Computed values

formula, system, functional, remark, "Co 2p3/2 binding energy (referenced to the Fermi level, calibrated to one measured line) [eV]"
clean Si-Co-Si trilayer-terminated CoSi2(111), "surface Co atom (bonded to 7 Si, and to Mo of the adsorbate; 0.6 Å below the adsorbate-free surface's top heavy atom) beside reacted Mo(CO)6 (split into C5MoO5 (on Co and Si) and CO (on Co)), adsorbed at an areal density of 0.91/nm²", r2SCAN ΔSCF on r2SCAN+rVV10 geometries, "its lab check passed, but had no case like this; its calibration, in a metal, may not carry over; other products may be lower", 778.36